formula	space group	functional	remark	formation energy [eV/atom]
Cs2PtCl5F	I4mm	LDA	-	-1.88
ZrTi2TaVN5	Imm2	SCAN	doubtful: it includes the strain energy of another functional's geometry	-1.62